Calculated properties

formula & symmetry & theory & result & experiment \\
\hline
rock-salt InN & - & GFN1-xTB (tight binding) & longitudinal speed of sound in a polycrystal 5.444 km/s; transverse speed of sound in a polycrystal 3.115 km/s; elastic Debye temperature 423.8 K & InN (wurtzite, P63mc): Debye temperature = 660 K (calorimetric, calorimetry) \\
Al$_3$B$_5$N$_8$ & Pmm2, No. 25 & HSE06@PBE & calculated smallest direct gap 4.104 eV & - \\